Within LAK on r²SCAN geometries, an O atom (bonded to 2 In and 2 Zn; 3.91 Å from the defect) at interstitial H (charge +1; as a hydroxyl; nearest metals Ga at 2.5 Å, In at 2.5 Å, Ga at 2.8 Å, Zn at 2.9 Å and In at 2.9 Å) in amorphous oxide with a metal composition of In:Ga:Zn = 2:1:3 (remark: such values missed their lab check; a learned potential made the glass) is found to have a quadrupole coupling C_Q of ¹⁷O of 2.30 MHz. Within PBEsol on HSE06 geometries, Hg on Si's site in β-Si3N4 [P63/m] (charge +1, spin 3/2, about C1 symmetry, nucleus: Si with 4 N at 1.71 to 1.74 Å, 3.66 Å from the atom with the most spin) (remark: the ground state is unsure; the isotropic part lacks core polarization) is found to have an isotropic ²⁹Si hyperfine coupling a of 5.04 MHz and an axial ²⁹Si hyperfine coupling b (A∥ = a + 2b) of 0.05 MHz. interstitial H atom in the vicinity of the a-HfO2/a-In2O3 interface (0.9 Å from interface 1 in a-In2O3, bonded to 1 O for q = +1 and to 2 In for q = -1, E_F at the VBM of a-In2O3, relative to H2 molecules) was studied in HSE06 (remark: one site in one model; not checked against measurements), where its formation energy (charge +1) equals -3.51 eV. Within r2SCAN, HfSi2 (hafnium disilicide) [Cmcm, No. 63] (C49, cell axes c < a < b, shear loading in the (010)[100] system with the other stress components held at zero) is found to have a strain energy (at 1.4% shear strain) of 1.2 meV/atom, a strain energy (at 3.5% shear strain) of 7.3 meV/atom, a strain energy (at 7% shear strain) of 28.6 meV/atom, a strain energy (at 10.5% shear strain) of 62.1 meV/atom, a strain energy (at 14% shear strain) of 105.7 meV/atom and a strain energy (at 17.5% shear strain) of 156.8 meV/atom. Fe in an interstitial position (Fe_i) in cubic aluminium antimonide (charge q = 0, 2S = 2, n_def = 1×10²⁰ cm⁻³) was studied in PBEsol (partly with r²SCAN force constants) + T-matrix and Boltzmann transport (remark: the same calculation in r2SCAN missed its lab check; leaves out scattering by the defect's spin or reorientation), where its lattice thermal conductivity at 300 K (free paths limited by boundaries to 20 nm) equals 4.09 W/(m K), its lattice thermal conductivity at 300 K (free paths limited by boundaries to 100 nm) equals 8.32 W/(m K) and its lattice thermal conductivity at 300 K (free paths limited by boundaries to 1000 nm) equals 15.3 W/(m K). Within RPBE, Pd diffusion in bulk fcc Ir (remark: the same calculation in r2SCAN missed its lab check) is found to have a migration barrier of the pair of substitutional Pd and a vacancy on Ir sites of 2.44 eV. Solute Na atoms in RuSi (ruthenium monosilicide) [Pm-3m, No. 221] (chemical-potential range limited by precipitation of the pure elements or by vacancies forming spontaneously, without other compounds as competing phases) was studied in r2SCAN (remark: this method missed its lab check; may not be converged with the cell's size; this route is in doubt), where its equilibrium activation energy of diffusion by Si vacancies, from its most stable site (Ru-rich) equals 2.76 eV and its equilibrium activation energy of diffusion by Si vacancies, from its most stable site (Si-rich) equals 3.03 eV. the gas-phase oxidative addition Rh(EtCp) + H2O → RhH(EtCp)(OH) was studied in ωB97X-D3(BJ), where its reaction entropy at 298 K and 1 bar equals -168.0 J/(mol K) and its zero-point contribution to the reaction enthalpy equals 5.8 kJ/mol. Within transition-state theory on r²SCAN+rVV10, the reaction Na-O + H2 → Na-H + H-O of one molecule with one Na-O bond in amorphous Na2Si2O5 (at one 2.34 Å bond picked for a low transition state and for a low product, with the attacked Na bonded to 4 O, and the leaving O to 1 Si and 3 Na at angles of 101°, 104° and 135° to the bond) (remark: not checked against measurements; a learned potential made the glass; other bonds change too; the search is unsure in glasses with a metal; the attacked bond doesn't fully break; no tunnelling or back reaction) is found to have a log10 of the rate constant in s⁻¹ (once the molecule is beside the bond, 400 °C) of 3.9, a log10 of the rate per bond in s⁻¹ (in equilibrium with the gas at 1 bar, 400 °C) of -1.0, a log10 of the rate constant in s⁻¹ (once the molecule is beside the bond, 900 °C) of 7.2 and a log10 of the rate per bond in s⁻¹ (in equilibrium with the gas at 1 bar, 900 °C) of 2.2. Within rev-vdW-DF2, the transition state for diffusion of F into the N-terminated ε-TaN(10-11) surface (between the most favorable on-surface site and the most favorable site in the first 2.15 Å below the surface, 1.2 F atoms/nm²) (remark: the saddle leads to a state with a displaced host atom) is found to have a largest displacement of a host atom of 0.96 Å and a strain energy of the host lattice of 2.11 eV. An added F atom (bonded to 1 Al at 1.73 Å and 1 In at 2.30 Å with an angle of 117°; 2.3 Å into the amorphous Al2O3 from the interface) at an O vacancy with added F (charge +1; 2.3 Å into the amorphous Al2O3 from the interface) in a stack of amorphous Al2O3 on amorphous InGaZnO4 was studied in PBEsol ΔSCF on HSE06 geometries (remark: atoms' shifts narrowly missed their lab check; one small model of the interface), where its core-level F 1s binding energy (on a scale that puts the mean O 1s line of the amorphous Al2O3 at 531 eV, calibrated to one measured line of each element) equals 685.82 eV. the dissociation of adsorbed SiH3Cl into adsorbed SiH2Cl and adsorbed H on the Si-terminated (011) surface of IrSi (b < a < c setting) precovered with 19.1 Ir per nm² (in-plane cell area 1.57 nm²) was studied in harmonic transition-state theory on RPBE//rev-vdW-DF2 (remark: the saddle is mainly another motion than the bond's breaking), where its log10 of the reaction probability per collision from the gas (300 °C) equals -5.5. Within r2SCAN, an O atom (of a hydroxyl; neighbours Zn at 2.07 Å (which has 4 O), Zn at 2.10 Å (4 O), In at 2.20 Å (5 O); H at 0.982 Å; 0.98 Å from the defect) at interstitial H (charge -1; as a hydroxyl; nearest metals Zn at 2.3 Å, Zn at 2.3 Å, Zn at 2.6 Å, In at 2.6 Å and In at 2.6 Å) in amorphous In-Zn oxide (In:Zn = 1:5) (remark: such values missed their lab check; a learned potential made the glass; metals trap two of the electrons, and in HSE06 such forms are almost never as stable as charge +1) is found to have a quadrupole coupling C_Q of ¹⁷O of -5.31 MHz and a field-gradient asymmetry η of 0.29. Within HSE06, S at the O position next to Nb at the Hf position (S_O–Nb_Hf) in monoclinic hafnium dioxide [P2_1/c, No. 14] (charge 0, spin 1/2, on the O site with 3 Hf at a mean 2.08 Å, about C1 symmetry, nucleus: Nb with 6 O at 2.09 to 2.23 Å and 1 S at 2.31 Å, part of the defect and with the most spin) (remark: transition-metal guests' couplings missed their lab check; much of the isotropic part may be the PAW potential's error; the PAW potential put a test molecule's isotropic part far off; the orbital term is left out, and may be large) is found to have an isotropic ⁹³Nb hyperfine coupling a of -222 MHz. Within r²SCAN+rVV10 on r²SCAN geometries, one impact of a neutral 25 eV Ar atom on clean Si(100)-p(2×2) with buckled dimers (incident at 55° from the normal, on a line that passes 0.80 Å from Si at the top and 1.31 Å from Si 1.4 Å below the top, slab at 0 K) (remark: not checked against measurements; not converged with the k-mesh; one trajectory, not a mean) is found to have a lasting energy change (of the relaxed slab and whatever left it, at rest, over the untouched slab and the free projectile) of 3.21 eV. The band of the C-C stretch of CH3 bonded to C (the lower in wavenumber of 2 such; 3 modes per cell) at the reacting site after the step O-H* + Hf(OiPr)4 → O-Hf(OiPr)3* + iPrOH on α-cristobalite SiO2(101) with a single-silanol density of 4.9 nm⁻² (in-plane cell area of 1.6 nm²) was studied in PBEsol (remark: another conformer than in r2SCAN+rVV10; the product may have lower forms), where its mean length of the stretching bonds equals 1.518 Å. Within r2SCAN, Ge at the Zn position (Ge_Zn) in cubic zinc telluride (net spin moment: 0 μB for charge +2, 1 μB for charge +1) (remark: such energies were too low in their lab check) is found to have a vertical emission energy if radiative (electron capture at charge +2) of 1.30 eV and a vertical photoionization energy (hole release from charge +2) of 0.50 eV. Within r²SCAN ΔSCF on r²SCAN+rVV10 geometries, an O atom (in a molecule with no bond to the surface; bonded to C; accepting 2 H bonds from O) of intact adsorbed butanal on hydroxylated α-Al2O3(0001) surface with 15.3 bridging OH groups per nm² (coverage 0.73 × 10¹⁴ cm⁻²) is found to have an initial-state part of the O 1s shift (relative to the substrate's own line) of 2.16 eV. Within r2SCAN, an O atom (bonded to 3 In and 1 Zn; 3.12 Å from the defect) at an O vacancy (charge 0; the missing O was bonded to 2 In and 2 Zn; nearest metals In at 1.5 Å, In at 2.0 Å, Zn at 2.5 Å, Zn at 2.9 Å and Zn at 3.0 Å) in amorphous In-Zn-O with In:Zn = 1:3 (remark: not checked against measurements; a learned potential made the glass; includes a lasting rearrangement of the glass; with the core hole its sign may differ) is found to have an initial-state O 1s binding-energy shift (relative to its element's mean in the defect-free film) of 0.33 eV and an initial-state O 1s binding-energy shift (relative to the same atom without the defect) of 0.27 eV. perovskite CaTiO3 with 2 Nd for Ca and 1 Ca vacancy in 8 formula units (lowest arrangement found, stress-free, space group Pmm2, pseudocubic axes a ≤ b ≤ c) was studied in r²SCAN+rVV10 (remark: not checked against measurements; the perovskite cell's tilts and polarity may come from its cation order; the cell is polar, so this may be a frozen ferroelectric's response; includes local shifts around the defects), where its ionic polarization from formal charges equals 26.0 μC/cm². the reaction Al(N(CH3)2)3* → Al(N(CH3)2)2* + N(CH3)2* on Al-terminated θ-CuAl2(001) precovered with 3.3 (Cp) per nm² (in-plane cell area 1.83 nm²) was studied in harmonic transition-state theory on r²SCAN+rVV10//rev-vdW-DF2 (remark: the same calculation in rev-vdW-DF2 missed its lab check on clean surfaces' barriers; the surface itself rearranges; the layer rearranges into a higher form than its reference, and a lower one may exist; the search may have missed a lower arrangement of the layer; may be too fast, as any rise to the separated fragments isn't counted), where its log10 of the forward rate constant in s⁻¹ (200 °C) equals -9.6, its log10 of the forward rate constant in s⁻¹ (300 °C) equals -6.1, its log10 of the forward rate constant in s⁻¹ (400 °C) equals -3.6 and its log10 of the reaction probability per collision from the gas (300 °C, if the layer doesn't block it) equals -15.1. Within a mean-field microkinetic model on RPBE//rev-vdW-DF2 (worse than guessing on published processes), thermal ALD of TiSi2 on Si-terminated C49-TiSi2(021) (axes a < c < b) from Ti(N(CH3)2)2Cl2, then SiH4 (doses: 10 Pa for 2 s then 100 Pa for 10 s, with 5 s purges) (remark: this model missed its lab check; growth from the precursor alone may be false; the model has no sink for the precursor's carbon, so any that stays limits growth; some by-products' volatility is assumed; no growth of TiSi2; that may be false, as this functional puts deposition too far uphill) is found to have a net Si growth per cycle (100 °C) of 0.00 atoms/nm², a net Ti growth per cycle (100 °C) of 0.00 atoms/nm², a net Si growth per cycle (200 °C) of 0.00 atoms/nm², a net Ti growth per cycle (200 °C) of 0.00 atoms/nm², a net Si growth per cycle (300 °C) of 0.017 atoms/nm² and a net Ti growth per cycle (300 °C) of 0.00 atoms/nm². Within PBEsol ΔSCF on r²SCAN+rVV10 geometries, a Cl atom (bonded to W) of intact adsorbed WOCl4 on bare (110)-oriented molybdenum surface (coverage 0.89 × 10¹⁴ cm⁻²) (remark: its lab check passed, but had no case like this; partly dissociated, with a bond stretched by over 18%; at best metastable, as a reacted form is lower; a charge-transfer final state, so the main line may lie higher) is found to have a core-level Cl 2p3/2 binding energy (from the Fermi level, calibrated to one measured line) of 197.83 eV. Within r²SCAN+rVV10//rev-vdW-DF2, the Pt(111) surface reaction CpH_ads → Cp_ads + H_ads (remark: not checked against measurements) is found to have a reaction energy (each species adsorbed separately) of -0.27 eV. Within rev-vdW-DF2, an ordered monolayer of the aminosilane C8H21NSi (O-H* + R-SiMe2(NMe2) → O-SiMe2R* + HNMe2, R = butyl) on hydroxylated rutile SnO2(110), with 4.7 terminal OH and 4.7 bridging OH per nm² (3.11 molecules per nm², 2 per cell) (remark: this kind of calculation missed its lab check; sensitive to the slab's thickness; such changes were mostly too negative) is found to have a change in work function on coating (the step in the vacuum level, with no band bending) of -0.42 eV. Within HSE06 on r²SCAN geometries, an O atom (bonded to 1 In, 2 Ga and 1 Zn; 2.45 Å from the defect) at interstitial H (charge -1; as H on metal; nearest metals Ga at 1.7 Å, In at 2.1 Å, In at 2.1 Å, In at 2.9 Å and Ga at 3.2 Å) in amorphous In-Ga-Zn oxide (In:Ga:Zn = 3:2:1) (remark: such values missed their lab check; a learned potential made the glass; usually not the lowest form at this charge) is found to have a quadrupole coupling C_Q of ¹⁷O of 2.57 MHz. An In atom (with a share of the trapped electrons; neighbours O at 2.09, 2.17, 2.17, 2.23 and 2.35 Å; nearest metal Ga at 2.73 Å; 4.86 Å from the defect) at interstitial H (charge -1; as a hydroxyl; nearest metals Ga at 2.4 Å, Ga at 2.5 Å, Ga at 2.5 Å, In at 2.9 Å and Ga at 3.2 Å) in amorphous In-Ga-O with In:Ga = 1:2 was studied in r²SCAN ΔSCF (remark: not checked against measurements; a learned potential made the glass; metals trap two of the electrons, and in HSE06 such forms are almost never as stable as charge +1; without the cell's charged background, about 0.2 eV higher per unit of positive charge), where its core-level In 3d binding-energy shift (relative to its element's mean in the defect-free film) equals -0.71 eV. A Ga atom (bonded to 4 O; 3.83 Å from the defect) at an O vacancy holding two H (charge 0; as two H on metals; the missing O was bonded to 3 Ga and 1 Zn; nearest metals Ga at 1.7 Å, Ga at 2.0 Å, Ga at 2.4 Å, Zn at 2.7 Å and Ga at 3.5 Å) in amorphous oxide with a metal composition of In:Ga:Zn = 1:4:1 was studied in HSE06 on r²SCAN geometries (remark: such values missed their lab check; a learned potential made the glass), where its quadrupole coupling C_Q of ⁷¹Ga equals 14.6 MHz. An ordered monolayer of the alcohol C18H38O (R-OH → RO* + H*, R = octadecyl, H* on a surface anion) on adsorbate-free rutile-type TiO2(110) (Γ = 5.23 molecules nm⁻², 2/cell) was studied in r²SCAN+rVV10 on rev-vdW-DF2 geometries (remark: not checked against measurements; sensitive to the slab's thickness; not every molecule is bonded to the surface; protons moved, so the layer isn't quite the equation's product), where its reaction energy per molecule (from the uncoated surface and the gas, negative if favourable) equals -2.36 eV. Within r²SCAN+rVV10, clean hexagonal La2O3(0001) after uptake of 7.5 HBr/nm² (surface area of 1.20 nm² per cell) (remark: a rebuilt layer, which a real surface needn't reach) is found to have a mean Bader charge before the modification (surface La bonded to 1 Br of the added atoms) of 2.08 e, a mean Bader charge after the modification (surface La bonded to 1 Br of the added atoms) of 2.14 e, a mean length of the intact back bonds to O before the modification (surface La bonded to 1 Br of the added atoms) of 2.466 Å and a mean length of the intact back bonds to O after the modification (surface La bonded to 1 Br of the added atoms) of 2.471 Å. Within PBEsol on HSE06 geometries, Hf on Al's site next to O on N's site in wurtzite AlN [P63mc] (charge -1, spin 1/2, about Cs symmetry) is found to have a net spin on all the Al atoms of 0.34 electrons, a net spin on all the Hf atoms of 0.37 electrons, a net spin on all the N atoms of 0.26 electrons and a net spin on all the O atoms of 0.02 electrons. Within r2SCAN, interstitial F in CoSi2 [Fm-3m] (most stable site, F next to 2 Si, host Co displaced off the lattice sites) is found to have a shortest F-Si distance of 1.87 Å and a distance of F from the nearest ideal Co site (a vacated one) of 0.92 Å.